First-principles data

Task: estimate the PBE0-D3(BJ) result for gaseous [TaCl5]2.
Answer: shortest Ta-Cl distance (centre to ligand) 2.259 Å, longest Ta-Cl distance (centre to ligand) 2.550 Å, intrinsic atomic orbital charge on the central Ta 1.26 e, Bader charge on the central Ta 2.64 e and distance between the two central atoms 3.955 Å

Task: estimate the PBE0-D3(BJ) result for gaseous TaCl2(OiPr)3.
Answer: shortest Ta-Cl distance (centre to ligand) 2.353 Å, longest Ta-Cl distance (centre to ligand) 2.426 Å, Ta-O distance (centre to ligand) 1.849 Å, intrinsic atomic orbital charge on the central Ta 1.66 e and Bader charge on the central Ta 2.89 e

Q: What does ωB97X-D3(BJ) give for gaseous TaCl4Br (name: bromotetrachlorotantalum)?
A: The shortest Ta-Cl distance (center to ligand) is 2.268 Å, the longest Ta-Cl distance (center to ligand) is 2.311 Å, the Ta-Br distance is 2.415 Å, the smallest Br-Ta-Cl angle is 90 degrees, the largest Br-Ta-Cl angle is 120 degrees and the smallest Cl-Ta-Cl angle is 90 degrees.

Task: estimate the ωB97X-D3(BJ) result for gaseous TaCl4(OEt)⁺ (doublet, cation of: tetrachloro(ethoxo)tantalum).
Answer: shortest Ta-Cl distance (center to ligand) 2.242 Å, longest Ta-Cl distance (center to ligand) 2.424 Å, Ta-O distance 1.773 Å, smallest Cl-Ta-Cl angle 63 degrees, largest Cl-Ta-Cl angle 143 degrees and smallest Cl-Ta-O angle 105 degrees